KBi2 [Fd-3m], +3.6% biaxial strain in the (001) plane | PET-MAD-S 1.6 (machine-learned potential) | energy relative to the unstrained structure 11.87 meV per atom | mean biaxial stress (tension positive) 1.418 GPa
InAl3N3As [P3m1], +2% (0001) biaxial strain | PET-MAD-S 1.6 (machine-learned potential) | energy relative to the unstrained structure 7.905 meV per atom | mean biaxial stress (tension positive) 4.379 GPa
FeCoPdNi [Pmmm], -3% axial strain along [100] at fixed cross-section | MACE-MPA-0 (machine-learned potential) | energy relative to the unstrained structure 9.415 meV per atom | tension-positive uniaxial stress -8.103 GPa
GeSi3O8 [C2], +3% (001) biaxial strain | DFT-PBE | energy relative to the unstrained structure 3.999 meV per atom | mean biaxial stress (tension positive) 1.570 GPa
Ti7TaSiC3 [Cm], +1.5% shear deformation between [001] and [010] | PET-OMAD-S (machine-learned potential) | energy relative to the unstrained structure 0.058 meV per atom | shearing stress (τ) 0.092 GPa
Ti3Pb [P63/mmc], +3.6% (0001) biaxial strain | SevenNet-0 (machine-learned potential) | energy relative to the unstrained structure 17.11 meV per atom | mean biaxial stress (tension positive) 3.870 GPa
MgScAlO4 [R3m], uniaxial strain ε = -1.6% along [11-20] | rigid-ion Morse (force field) | energy relative to the unstrained structure 1.528 meV per atom | tension-positive uniaxial stress -2.903 GPa
FeCoO4, 2D slab, +1% equibiaxial in-plane strain | CHGNet 0.3.0 (machine-learned potential) | energy relative to the unstrained structure 0.017 meV per atom | average in-plane stress (tensile positive) 0.323 N/m
Al2PAs [R3m], +2.4% biaxial strain in the (0001) plane | DFT-PBEsol | energy relative to the unstrained structure 12.70 meV per atom | mean biaxial stress (tension positive) 3.836 GPa
MoSeTe, sheet, -2.4% biaxial strain in its plane | DFT-PBEsol | energy relative to the unstrained structure 16.32 meV per atom | average in-plane stress (tensile positive) -3.381 N/m
Ga3PAs2 [P3m1], +1.5% biaxial strain in the (0001) plane | SevenNet-0 (machine-learned potential) | energy relative to the unstrained structure 3.684 meV per atom | mean biaxial stress (tension positive) 1.708 GPa
Y2GeSiO7 [Cm], +2% (001) biaxial strain | MACE-MPA-0 (machine-learned potential) | energy relative to the unstrained structure 5.836 meV per atom | mean biaxial stress (tension positive) 3.370 GPa
Mo2SSe2Te [Pm], -3% axial strain along [010] at fixed cross-section | rev-vdW-DF2 | energy relative to the unstrained structure 11.30 meV per atom | tension-positive uniaxial stress -5.806 GPa
In3GaSe4 [P3m1], +0.75% uniaxial strain along [1-100] | PBE+D3(BJ) | energy relative to the unstrained structure 0.267 meV per atom | tension-positive uniaxial stress 0.439 GPa
ZrSnSe4, sheet, +2.4% biaxial strain in its plane | PET-OMat-S (machine-learned potential) | energy relative to the unstrained structure 9.643 meV per atom | average in-plane stress (tensile positive) 1.414 N/m
Ge2CO2 [I-4m2], +0.5% (001) biaxial strain | PBE+D3(BJ) | energy relative to the unstrained structure 0.482 meV per atom | mean biaxial stress (tension positive) 1.329 GPa
Sc6InN7 [C2/m], +4.5% shear deformation between [010] and [100] | MACE-MPA-0 (machine-learned potential) | energy relative to the unstrained structure 11.58 meV per atom | shearing stress (τ) 7.079 GPa
wurtzite BeO [P63mc], -1% biaxial strain in the (0001) plane | DFT (LDA) | energy relative to the unstrained structure 2.399 meV per atom | mean biaxial stress (tension positive) -5.909 GPa
ZnCr2O4 [Fd-3m], -1.2% (001) biaxial strain | r²SCANh (remark: not the ground state; doubtful: it includes the strain energy of another functional's geometry) | energy relative to the unstrained structure 3.477 meV per atom
W3Mo2Si10 [Fmmm], +4.5% axial strain along [100] at fixed cross-section | PET-MAD-S 1.6 (machine-learned potential) | energy relative to the unstrained structure 34.03 meV per atom | tension-positive uniaxial stress 17.11 GPa
CuPt-ordered InGaAs2, -0.5% (0001) biaxial strain | DFT-PBE | energy relative to the unstrained structure 0.489 meV per atom | mean biaxial stress (tension positive) -0.590 GPa
In2B5AlN8 [P3m1], +2% biaxial strain in the (0001) plane | MACE-MPA-0 (machine-learned potential) | energy relative to the unstrained structure 7.370 meV per atom | mean biaxial stress (tension positive) 6.977 GPa
Zn2Hg2S3Se [Pmm2], uniaxial strain ε = +1.6% along [100] | DFT-PBE | energy relative to the unstrained structure 1.101 meV per atom | tension-positive uniaxial stress 0.930 GPa
Zn2SeTe [R3m], -1% (0001) biaxial strain | DFT-PBE | energy relative to the unstrained structure 1.901 meV per atom | mean biaxial stress (tension positive) -1.047 GPa
Mg2Cd3HgTe6 [Cm], +2% (100) biaxial strain | MACE-MPA-0 (machine-learned potential) | energy relative to the unstrained structure 2.964 meV per atom | mean biaxial stress (tension positive) 0.654 GPa
Zn4GeSi3N8 [P-4], -0.8% (110) biaxial strain | DFT-r2SCAN | energy relative to the unstrained structure 1.973 meV per atom | mean biaxial stress (tension positive) -3.562 GPa
BaAlBO3F2 [P-62c], uniaxial strain ε = +1.5% along [0001] | DFT-r2SCAN | energy relative to the unstrained structure 0.474 meV per atom | tension-positive uniaxial stress 1.239 GPa
CsCuO2 [Cmcm], +1.5% (001) biaxial strain | PET-MAD-S 1.6 (machine-learned potential) | energy relative to the unstrained structure 2.091 meV per atom | mean biaxial stress (tension positive) 1.013 GPa
Ge9Si [I-4m2], +2.4% shear deformation between [001] and [100] | GFN1-xTB (tight binding) | energy relative to the unstrained structure 1.757 meV per atom | shearing stress (τ) 0.972 GPa
ScInGa2O6 [P-3m1], +2% (0001) biaxial strain | PET-MAD-S 1.6 (machine-learned potential) | energy relative to the unstrained structure 8.300 meV per atom | mean biaxial stress (tension positive) 5.693 GPa
zinc-blende CdO, -1% (110) biaxial strain | MACE-MPA-0 (machine-learned potential) | energy relative to the unstrained structure 1.112 meV per atom | mean biaxial stress (tension positive) -1.025 GPa
MgZnO2 [P3m1], +2% (0001) biaxial strain | DFT-r2SCAN | energy relative to the unstrained structure 5.655 meV per atom | mean biaxial stress (tension positive) 3.660 GPa